{"compound": "the reaction Rh(C2H4)2(acac)* → Rh(CH3C(O)CHC(CH2)O)(C2H4)2* + H* on Rh(111) precovered with 10.2 O per nm²", "system": "1.57 nm² cell, acac: acetylacetonate", "method": "harmonic transition-state theory on rev-vdW-DF2", "remark": "this method missed its lab check on clean surfaces' barriers; includes a transfer of charge that depends on the cell, and is probably overstated; may be too fast, as any rise to the separated fragments isn't counted", "base-10 logarithm of the forward reaction rate constant in s⁻¹ at 200 °C": 1.2, "base-10 logarithm of the forward reaction rate constant in s⁻¹ at 300 °C": 3.1, "base-10 logarithm of the forward reaction rate constant in s⁻¹ at 400 °C": 4.5}
{"compound": "Ti grain boundary diffusion along the Σ9 (221)[1-10] symmetric tilt boundary in fcc Ir", "method": "r²SCAN", "remark": "this method missed its lab check", "energy change on segregation from the lowest-energy site in bulk Ir (negative if energetically favourable) [eV]": -0.23}
{"compound": "elementary step SiCl4(ads) → SiCl3(ads) + Cl(ads) on PF3-precovered (2.9 nm⁻²) δ-Ni2Si(100) with Ni termination, indexed in the b < a < c setting", "system": "A = 1.05 nm²", "method": "optB88-vdW//rev-vdW-DF2", "remark": "the same calculation in rev-vdW-DF2 missed its lab check on clean surfaces' barriers; the layer rearranges into a higher form than its reference, and a lower one may exist; the saddle is mainly another motion than the bond's breaking", "transition-state energy relative to the adsorbed reactant [eV]": 0.55, "reverse barrier referenced to the products adsorbed separately [eV]": 1.67}
{"compound": "hydroxylated (111) facet of bixbyite-structured In2O3 with 3.4 bridged OH groups/nm²", "system": "band of the symmetric In-O stretch of OH bonded to three In (mixed with the In-O stretch of OH bonded to Hf and In; one mode per cell) at the reacting site after the step O-H* + HfCl4 → O-HfCl3* + HCl, simulation cell of 1.8 nm²", "method": "GGA-PBEsol", "remark": "such values missed their lab check in r2SCAN+rVV10; the product may have lower forms; less sure, as it couples to atoms that were held", "ω_harm [cm^-1]": 395}
{"compound": "a-InZnO (In:Zn = 1:5)", "system": "O atom (bonded to 3 In and 1 Zn; 3.37 Å from the defect) at an O vacancy (charge 0; the missing O was bonded to 1 In and 3 Zn; nearest metals Zn at 1.7 Å, In at 1.8 Å, Zn at 2.1 Å, Zn at 2.2 Å and Zn at 3.2 Å)", "method": "r²SCAN", "remark": "not checked against measurements; a learned potential made the glass; includes a lasting rearrangement of the glass; with the core hole its sign may differ", "initial-state O 1s core-level shift (CLS) from the mean O binding energy in the defect-free film [eV]": 0.00, "initial-state O 1s core-level binding energy shift relative to the same atom in the defect-free structure [eV]": -0.16}
{"compound": "cubic niobium", "space_group": "Im-3m", "system": "under (110)[1-10] shear, all other stress components relaxed", "method": "r²SCAN", "remark": "past the first instability in r2SCAN", "d(Nb–Nb) (most elongated Nb–Nb bond, shear strain γ = 22.8%) [Å]": 3.697, "d(Nb–Nb) (most elongated Nb–Nb bond, shear strain γ = 24.5%) [Å]": 3.731}
{"compound": "(111) face of bare gold", "system": "ordered monolayer of the carboxylic acid C12H24O3 (R-COOH → RCOO* + ½ H2, R = 11-hydroxyundecyl), 2-molecule cell, 3.92 molecules/nm²", "method": "optB88-vdW on rev-vdW-DF2 geometries", "remark": "not checked against measurements; noisy by about 0.05 eV; without the herringbone reconstruction", "φ (uncoated substrate) [eV]": 5.50}
{"compound": "monoclinic hafnia", "space_group": "P2_1/c", "system": "nearest-neighbor S_{O}–Ti_{Hf} pair, charge state 0, at the O site coordinated by 4 Hf at 2.14–2.25 Å", "method": "r²SCAN", "Bader partial charge q on one hafnium atom lying 3.0 Å from the defect center [e]": 2.59, "Bader partial charge q on one hafnium atom lying 3.2 Å from the defect center [e]": 2.58, "Bader partial charge q on one oxygen atom lying 3.3 Å from the defect center [e]": -1.29, "Bader partial charge q on one hafnium atom lying 3.4 Å from the defect center [e]": 2.58, "Bader partial charge q on one oxygen atom lying 3.5 Å from the defect center [e]": -1.28, "Bader partial charge q on one hafnium atom lying 3.6 Å from the defect center [e]": 2.65}